Simulation summary

With DFT (PBEsol), we obtain for 2H-gallium phosphide (uniaxial strain ε = +1.6% along [11-20]) a lowest ω_opt(Γ) (< 0 if imaginary) of 72.96 cm-1.
With DFT (PBE), we obtain for Hf1 Pd2 (I4/mmm) ((001) plane strained biaxially by +2.4%, remaining dimensions unchanged) a lowest ω_opt(Γ) (< 0 if imaginary) of 111.9 cm-1.
With DFT (PBEsol), we obtain for O6 Sn1 Sr2 Ti1 (I4/m) (uniaxial strain ε = -0.8% along [100]) a lowest ω_opt(Γ) (< 0 if imaginary) of -36.10 cm-1.
With MACE-MPA-0+D3(BJ) (machine-learned potential), we obtain for Ge1 Mg2 O6 Ti1 (R3) a lowest ω_opt(Γ) (< 0 if imaginary) of 186.5 cm-1.
With DFT (PBE), we obtain for Al1 Ga2 O6 Sc1 (R3) a lowest ω_opt(Γ) (< 0 if imaginary) of 162.4 cm-1, a ⟨ε∞⟩ of 4.267, a directionally averaged long-wavelength refractive index of 2.066 and a linear birefringence (e-ray index minus o-ray index) of -0.056.
Calculations on As2 Cd1 Sr1 Zn1 (P3m1) (+2% (0001) biaxial strain) with DFT (PBEsol) yield a lowest ω_opt(Γ) (< 0 if imaginary) of 55.87 cm-1.
Calculations on Fe1 Ir1 P1 (Amm2) with MACE-MPA-0 (machine-learned potential) yield a lowest ω_opt(Γ) (< 0 if imaginary) of 73.65 cm-1.
Calculations on Li1 Sc1 Sn1 (F-43m) with PET-MAD-S 1.6 (machine-learned potential) yield a lowest ω_opt(Γ) (< 0 if imaginary) of 170.2 cm-1.
With SevenNet-0 (machine-learned potential), we obtain for Mg2ZnO3 (I4/mmm) a lowest ω_opt(Γ) (< 0 if imaginary) of 152.7 cm-1.
Calculations on C2 Ge1 Pb1 (P-4m2) (in the unit cell of PbSiC2) with PET-OMAD-S (machine-learned potential) yield a lowest ω_opt(Γ) (< 0 if imaginary) of 118.5 cm-1.
With MACE-MPA-0 (machine-learned potential), we obtain for Ge3 Hf1 N8 Si2 (Pm) a lowest ω_opt(Γ) (< 0 if imaginary) of 70.45 cm-1.
Calculations on 1T-TiTe2 (P-3m1) with DFT (PBE) yield a lowest ω_opt(Γ) (< 0 if imaginary) of 97.12 cm-1.